Calculated properties

Compound, Space group, System, Theory, Result
CaV2O6, C2/c, "W substituting for V, 1 in 8", HSE06, calculated largest gap near E_F 2.364 eV; calculated highest occupied to lowest unoccupied eigenvalue gap 2.286 eV; total spin moment per cell 1 Bohr magnetons; largest on-site spin moment 0.736 Bohr magnetons
(010)-oriented Cl2Cs surface, #12, slab thickness = 7.1 Å, PBEsol, calculated direct band gap 1.254 eV